Simulation summary

DFT (PBEsol) predicts that Hf₆RuRh (I4/mmm) has an elastic tensor component C33 of 184.5 GPa, an elastic tensor component C44 of 77.05 GPa, a ν_VRH of 0.311, a longitudinal acoustic velocity (polycrystalline average) of 3.978 km/s, a transverse acoustic velocity v_T in polycrystalline form of 2.083 km/s and a Debye temperature derived from elastic moduli of 260.2 K.
DFT (r2SCAN) gives RbLiCrO₄ (P6₃) an elastic tensor component C33 of 68.59 GPa, an elastic tensor component C44 of 20.97 GPa, a ν_VRH of 0.285, a longitudinal acoustic velocity (polycrystalline average) of 4.242 km/s, a transverse acoustic velocity v_T in polycrystalline form of 2.325 km/s and a Debye temperature derived from elastic moduli of 304.1 K.
r2SCAN+D3(BJ) gives In₄Te₂SeS (R3m) an elastic tensor component C33 of 28.98 GPa, an elastic tensor component C44 of 10.04 GPa and a ν_VRH of 0.262.
DFT (PBEsol) gives MgTaPt₆ (P4/mmm) an elastic tensor component C33 of 356.2 GPa, an elastic tensor component C44 of 136.0 GPa, a ν_VRH of 0.301, a longitudinal acoustic velocity (polycrystalline average) of 4.593 km/s, a transverse acoustic velocity v_T in polycrystalline form of 2.453 km/s and a Debye temperature derived from elastic moduli of 329.6 K.
DFT (PBEsol) predicts that ScInB₂N₄ (P4/mmm) has an elastic tensor component C33 of 357.0 GPa, an elastic tensor component C44 of 127.6 GPa, a ν_VRH of 0.260, a longitudinal acoustic velocity (polycrystalline average) of 8.557 km/s, a transverse acoustic velocity v_T in polycrystalline form of 4.876 km/s and a Debye temperature derived from elastic moduli of 761.8 K.
DFT (PBEsol) gives W₃Ag₂Ni (P4/mmm) (fixed W₃Ir₂Ni cell) an elastic tensor component C33 of 394.6 GPa, an elastic tensor component C44 of 177.4 GPa, a ν_VRH of 0.356, a longitudinal acoustic velocity (polycrystalline average) of 5.135 km/s, a transverse acoustic velocity v_T in polycrystalline form of 2.426 km/s and a Debye temperature derived from elastic moduli of 336.0 K.
DFT (PBEsol) predicts that Ca₂Ni₄AgAs₃ (P4̄m2) has an elastic tensor component C33 of 161.4 GPa, an elastic tensor component C44 of 40.00 GPa, a ν_VRH of 0.357, a longitudinal acoustic velocity (polycrystalline average) of 4.915 km/s, a transverse acoustic velocity v_T in polycrystalline form of 2.315 km/s and a Debye temperature derived from elastic moduli of 307.3 K.
GAM predicts that BaSrCl₄ (P4/mmm) has an elastic tensor component C33 of 61.29 GPa, an elastic tensor component C44 of 5.83 GPa, a ν_VRH of 0.353, a longitudinal acoustic velocity (polycrystalline average) of 3.823 km/s, a transverse acoustic velocity v_T in polycrystalline form of 1.824 km/s and a Debye temperature derived from elastic moduli of 193.0 K.
DFT (PBEsol) gives Sc₄Li₃Zn (P4/mmm) (fixed Sc₄Pd₃Zn cell) an elastic tensor component C33 of 84.84 GPa, an elastic tensor component C44 of 40.29 GPa, a ν_VRH of 0.320, a longitudinal acoustic velocity (polycrystalline average) of 5.819 km/s, a transverse acoustic velocity v_T in polycrystalline form of 2.994 km/s and a Debye temperature derived from elastic moduli of 384.2 K.
PBEsol+U+D3(BJ) predicts that LaKF4 (P4/mmm) has an elastic tensor component C33 of 84.31 GPa, an elastic tensor component C44 of 25.47 GPa, a ν_VRH of 0.286, a longitudinal acoustic velocity (polycrystalline average) of 4.973 km/s, a transverse acoustic velocity v_T in polycrystalline form of 2.722 km/s and a Debye temperature derived from elastic moduli of 355.5 K.
DFT (r2SCAN) predicts that Mg₂Y₃Tl (P3̄m1) has an elastic tensor component C33 of 116.2 GPa, an elastic tensor component C44 of 27.08 GPa, a ν_VRH of 0.249, a longitudinal acoustic velocity (polycrystalline average) of 4.179 km/s, a transverse acoustic velocity v_T in polycrystalline form of 2.417 km/s and a Debye temperature derived from elastic moduli of 265.8 K.
hybrid DFT (HSE06) predicts that Mg₆AgGa₂ (P6̄2m) has an elastic tensor component C33 of 63.27 GPa, an elastic tensor component C44 of 21.23 GPa, a ν_VRH of 0.269, a longitudinal acoustic velocity (polycrystalline average) of 4.853 km/s, a transverse acoustic velocity v_T in polycrystalline form of 2.730 km/s and a Debye temperature derived from elastic moduli of 333.0 K.
DFT (PBEsol) predicts that RhGa₂Al₆ (P6̄2m) has an elastic tensor component C33 of 98.78 GPa, an elastic tensor component C44 of 39.74 GPa, a ν_VRH of 0.296, a longitudinal acoustic velocity (polycrystalline average) of 5.681 km/s, a transverse acoustic velocity v_T in polycrystalline form of 3.059 km/s and a Debye temperature derived from elastic moduli of 401.9 K.
hybrid DFT (HSE06) predicts that Ba₂Sc₂O₅ (P4/mmm) has an elastic tensor component C33 of 167.1 GPa, an elastic tensor component C44 of 53.88 GPa and a ν_VRH of 0.317.
hybrid DFT (HSE06) predicts that Pd₅Ag₂Te (I4mm) has an elastic tensor component C33 of 183.1 GPa, an elastic tensor component C44 of 4.06 GPa and a ν_VRH of 0.450.
DFT (r2SCAN) predicts that La₃CuSnS₇ (P6₃) has an elastic tensor component C33 of 60.08 GPa, an elastic tensor component C44 of 32.90 GPa, a ν_VRH of 0.295, a longitudinal acoustic velocity (polycrystalline average) of 4.420 km/s, a transverse acoustic velocity v_T in polycrystalline form of 2.382 km/s and a Debye temperature derived from elastic moduli of 275.9 K.
hybrid DFT (HSE06) predicts that TiPd2O6 (P-31m) has an elastic tensor component C33 of 270.9 GPa, an elastic tensor component C44 of 161.6 GPa, a ν_VRH of 0.283, a longitudinal acoustic velocity (polycrystalline average) of 7.911 km/s, a transverse acoustic velocity v_T in polycrystalline form of 4.349 km/s and a Debye temperature derived from elastic moduli of 665.6 K.
DFT (PBEsol) gives La₂AsBi (P4/mmm) (fixed Y₂AsBi cell) an elastic tensor component C33 of 287.2 GPa, an elastic tensor component C44 of 15.89 GPa, a ν_VRH of 0.332, a longitudinal acoustic velocity (polycrystalline average) of 4.468 km/s, a transverse acoustic velocity v_T in polycrystalline form of 2.240 km/s and a Debye temperature derived from elastic moduli of 248.9 K.
DFT (r2SCAN) predicts that In₄Al₂Sb₃As₃ (P4̄m2) has an elastic tensor component C33 of 79.84 GPa, an elastic tensor component C44 of 36.32 GPa, a ν_VRH of 0.276, a Vickers hardness (empirical model) of 4.309 GPa, a longitudinal acoustic velocity (polycrystalline average) of 4.242 km/s and a transverse acoustic velocity v_T in polycrystalline form of 2.358 km/s.
WC predicts that RbInS₂ (R3̄m) has an elastic tensor component C33 of 83.89 GPa, an elastic tensor component C44 of 25.65 GPa, a ν_VRH of 0.280, a longitudinal acoustic velocity (polycrystalline average) of 4.265 km/s, a transverse acoustic velocity v_T in polycrystalline form of 2.359 km/s and a Debye temperature derived from elastic moduli of 267.1 K.
DFT (PBEsol) predicts that V₆NiBi₂ (P6̄2m) has an elastic tensor component C33 of 177.4 GPa, an elastic tensor component C44 of 46.16 GPa, a ν_VRH of 0.363, a longitudinal acoustic velocity (polycrystalline average) of 4.590 km/s, a transverse acoustic velocity v_T in polycrystalline form of 2.130 km/s and a Debye temperature derived from elastic moduli of 285.0 K.
DFT (r2SCAN) gives CaAuAg₃ (I4mm) (fixed CaAuCd₃ cell) an elastic tensor component C33 of 66.74 GPa, an elastic tensor component C44 of 13.47 GPa, a ν_VRH of 0.342, a longitudinal acoustic velocity (polycrystalline average) of 2.636 km/s, a transverse acoustic velocity v_T in polycrystalline form of 1.291 km/s and a Debye temperature derived from elastic moduli of 149.8 K.
DFT (PBEsol) gives SrCd2Bi2 (P-3m1) an elastic tensor component C33 of 55.56 GPa, an elastic tensor component C44 of 6.38 GPa, a ν_VRH of 0.354, a longitudinal acoustic velocity (polycrystalline average) of 2.644 km/s, a transverse acoustic velocity v_T in polycrystalline form of 1.257 km/s and a Debye temperature derived from elastic moduli of 133.2 K.
hybrid DFT (HSE06) predicts that PbGeSi₄N₈ (I4̄) has an elastic tensor component C33 of 303.6 GPa, an elastic tensor component C44 of 160.1 GPa, a ν_VRH of 0.284, a longitudinal acoustic velocity (polycrystalline average) of 8.396 km/s, a transverse acoustic velocity v_T in polycrystalline form of 4.613 km/s and a Debye temperature derived from elastic moduli of 691.9 K.
DFT (PBEsol) predicts that Mg4Pd3Cd (R-3m) has an elastic tensor component C33 of 161.9 GPa, an elastic tensor component C44 of 27.55 GPa, a ν_VRH of 0.349, a longitudinal acoustic velocity (polycrystalline average) of 4.400 km/s, a transverse acoustic velocity v_T in polycrystalline form of 2.118 km/s and a Debye temperature derived from elastic moduli of 278.0 K.